Simulation summary

Ba$_{2}$MnO$_{3}$ (C2/c, no. 15) by HSE03 (remark: not the ground state) -> net magnetization 0.8 μ_B/atom
β-manganese monoboride by DFT (PBE) -> net magnetization 0.9 μ_B/atom [measured: saturation moment per atom = 0.96 μB (extrapolated to 0 K)]
Ni3In (Pm-3m) by DFT (PBE) -> net magnetization 0.2 μ_B/atom
vanadium dioxide, (100) surface slab, thickness ≈ 11 Å, Se substituted for the outermost O by DFT-LDA -> net magnetization 0.3 μ_B/atom